{"compound": "monoclinic CdGa₄P₄S", "space_group": "No. 8", "system": "Hg_Ga (site 2 of 4), 1 in every 12 substituted", "method": "r²SCAN", "substitution energy [eV]": 2.28}
{"compound": "rhombohedral Ag₅Cu₄", "space_group": "No. 146", "method": "PET-MAD-S 1.6 (machine-learned potential)", "bulk modulus [GPa]": 108}
{"compound": "Pd7CuAs2", "space_group": "I4/mmm", "system": "(100) surface, 7.9 Å film", "method": "r²SCAN", "mean distance to the nearest neighbour [Å]": 2.478, "distance between the film's outermost nuclei [Å]": 6.232, "shortest distance between two atoms [Å]": 2.424}
{"compound": "cubic MgZrPtPd", "space_group": "No. 216", "system": "In_Mg, 1 in every 8 substituted", "method": "HSEsol", "density of states within about 0.4 eV of the Fermi level [states/eV per atom]": 0.472}
{"compound": "WSTe", "system": "Bi_Te in a sheet, 1 in every 12 substituted", "method": "TM", "theoretical widest gap near the Fermi level [eV]": 0.820, "theoretical gap between filled and empty levels [eV]": 0.109}
{"compound": "trigonal Nb₃S₄", "space_group": "No. 164", "method": "HSE06+D3(BJ)", "density of states within about 0.4 eV of the Fermi level [states/eV per atom]": 0.226}
{"compound": "cubic Zn₃N₂ (zinc nitride)", "space_group": "No. 206", "system": "Li_Zn, 1 in every 24 substituted", "method": "PET-OMat-S (machine-learned potential)", "substitution energy [eV]": -0.88}
{"compound": "cubic Sc₄C₃", "space_group": "No. 220", "system": "Ti_Sc, 1 in every 32 substituted", "method": "r2SCAN+SOC", "substitution energy [eV]": 0.52}
{"compound": "orthorhombic Lu₂ZrO₅", "space_group": "No. 63", "system": "(110) surface plane, 7.6 Å thick film", "method": "r²SCAN", "ionization energy [eV]": 5.80}
{"compound": "orthorhombic CoNi₃Cu₂Al₆", "space_group": "No. 38", "system": "Ga_Al (next to 6 Al, 2 Cu and 6 Ni), 1 in every 12 substituted", "method": "r²SCAN", "density of states within about 0.4 eV of the Fermi level [states/eV per atom]": 0.375}
{"compound": "monoclinic LaCO", "space_group": "No. 12", "system": "(010) surface plane, 4.0 Å thick film", "method": "r²SCAN", "ionization energy [eV]": 5.14}
{"compound": "monoclinic Ag₂Al₂Se₃S", "space_group": "No. 5", "method": "r²SCAN", "formation energy [eV per atom]": -0.79}